Simulation summary

Task: estimate the r2SCAN+rVV10 shifted to the HSE06 gap result for AuIn5Se8 (P-42m).
Answer: calculated blueshift of the absorption onset from the bandgap 0.10 eV, direct absorption edge (α = 10 μm⁻¹) 2.32 eV, direct-transition absorption coefficient α(589 nm) 6.6 per μm and photovoltaic efficiency limit of a 0.5 μm film from direct optical transitions 26.7 %

Q: What does r2SCAN shifted to the HSE06 gap give for Li2YSbS4 (Imma, #74)?
A: The calculated blueshift of the absorption onset from the bandgap is 0.69 eV, the direct absorption edge (α = 10 μm⁻¹) is 3.07 eV, the direct-transition absorption coefficient α(589 nm) is 0.00 per μm and the photovoltaic efficiency limit of a 0.5 μm film from direct optical transitions is 4.7 %.

Task: estimate the r2SCAN shifted to the HSE06 gap result for Ti2Pd2GaBi (I-42d, #122).
Answer: calculated blueshift of the absorption onset from the bandgap 0.40 eV, direct absorption edge (α = 10 μm⁻¹) 1.38 eV, direct-transition absorption coefficient α(589 nm) 72 per μm and photovoltaic efficiency limit of a 0.5 μm film from direct optical transitions 16.6 %

Q: What does r2SCAN shifted to the HSE06 gap give for Th2N2S (P-3m1)?
A: The calculated blueshift of the absorption onset from the bandgap is 1.07 eV, the direct absorption edge (α = 10 μm⁻¹) is 3.92 eV, the direct-transition absorption coefficient α(589 nm) is 0.00 per μm and the photovoltaic efficiency limit of a 0.5 μm film from direct optical transitions is 2.4 %.

Task: estimate the r2SCAN+U+rVV10 shifted to the HSE06 gap result for RbMoCl6 (C2/c, #15).
Answer: calculated blueshift of the absorption onset from the bandgap 0.23 eV, direct absorption edge (α = 10 μm⁻¹) 2.10 eV, direct-transition absorption coefficient α(589 nm) 10 per μm and photovoltaic efficiency limit of a 0.5 μm film from direct optical transitions 25.6 %

Q: What does r2SCAN shifted to the HSE06 gap give for K3Rh2IrSe6 (C2/m, #12)?
A: The calculated blueshift of the absorption onset from the bandgap is 0.22 eV, the direct absorption edge (α = 10 μm⁻¹) is 2.23 eV and the photovoltaic efficiency limit of a 0.5 μm film from direct optical transitions is 19.9 %.

Q: What does r2SCAN+U shifted to the HSE06 gap give for Ni6O7 (P-1)?
A: The calculated blueshift of the absorption onset from the bandgap is 0.29 eV, the direct absorption edge (α = 10 μm⁻¹) is 2.24 eV, the direct-transition absorption coefficient α(589 nm) is 6.1 per μm and the photovoltaic efficiency limit of a 0.5 μm film from direct optical transitions is 19.3 %.

Q: What does r2SCAN+rVV10 shifted to the HSE06 gap give for greenockite (cadmium sulphide)?
A: The calculated blueshift of the absorption onset from the bandgap is 0.03 eV, the direct absorption edge (α = 10 μm⁻¹) is 3.54 eV, the direct-transition absorption coefficient α(589 nm) is 0.00 per μm and the photovoltaic efficiency limit of a 0.5 μm film from direct optical transitions is 17.0 %.

Q: What does r2SCAN shifted to the HSE06 gap give for K2MgHfS4 (P2/m)?
A: The calculated blueshift of the absorption onset from the bandgap is 0.06 eV, the direct absorption edge (α = 10 μm⁻¹) is 3.64 eV, the direct-transition absorption coefficient α(589 nm) is 0.00 per μm and the photovoltaic efficiency limit of a 0.5 μm film from direct optical transitions is 12.3 %.

Q: What does r2SCAN shifted to the HSE06 gap give for Ba2SnIr3O12 (C2)?
A: The calculated blueshift of the absorption onset from the bandgap is 0.01 eV, the direct absorption edge (α = 10 μm⁻¹) is 1.14 eV, the direct-transition absorption coefficient α(589 nm) is 47 per μm and the photovoltaic efficiency limit of a 0.5 μm film from direct optical transitions is 32.9 %.

Task: estimate the r2SCAN+rVV10 shifted to the HSE06 gap result for RbScSe2 (P6_3/mmc, #194).
Answer: calculated blueshift of the absorption onset from the bandgap 0.81 eV, direct absorption edge (α = 10 μm⁻¹) 3.17 eV, direct-transition absorption coefficient α(589 nm) 0.00 per μm and photovoltaic efficiency limit of a 0.5 μm film from direct optical transitions 2.2 %

Q: What does r2SCAN+rVV10 shifted to the HSE06 gap give for bismuth(III) telluride (R-3c, #167)?
A: The calculated blueshift of the absorption onset from the bandgap is 0.33 eV, the direct absorption edge (α = 10 μm⁻¹) is 1.54 eV, the direct-transition absorption coefficient α(589 nm) is 88 per μm and the photovoltaic efficiency limit of a 0.5 μm film from direct optical transitions is 20.6 %.

Q: What does r2SCAN shifted to the HSE06 gap give for Ba3In2TeO9 (P-3m1, #164)?
A: The calculated blueshift of the absorption onset from the bandgap is 0.87 eV, the direct absorption edge (α = 10 μm⁻¹) is 4.66 eV, the direct-transition absorption coefficient α(589 nm) is 0.86 per μm and the photovoltaic efficiency limit of a 0.5 μm film from direct optical transitions is 16.0 %.

Task: estimate the r2SCAN+rVV10 shifted to the HSE06 gap result for WMoTe3Se (P3m1, #156).
Answer: calculated blueshift of the absorption onset from the bandgap 0.95 eV, direct absorption edge (α = 10 μm⁻¹) 1.64 eV, direct-transition absorption coefficient α(589 nm) 31 per μm and photovoltaic efficiency limit of a 0.5 μm film from direct optical transitions 3.6 %

Task: estimate the r2SCAN shifted to the HSE06 gap result for Y2MgRhO6 (R3, #146).
Answer: calculated blueshift of the absorption onset from the bandgap 0.04 eV, direct absorption edge (α = 10 μm⁻¹) 1.84 eV, direct-transition absorption coefficient α(589 nm) 19 per μm and photovoltaic efficiency limit of a 0.5 μm film from direct optical transitions 25.7 %

Task: estimate the r2SCAN+rVV10 shifted to the HSE06 gap result for Cs2Sc2ZrTe6 (C2/m, #12).
Answer: calculated blueshift of the absorption onset from the bandgap 0.56 eV, direct absorption edge (α = 10 μm⁻¹) 1.67 eV, direct-transition absorption coefficient α(589 nm) 16 per μm and photovoltaic efficiency limit of a 0.5 μm film from direct optical transitions 17.4 %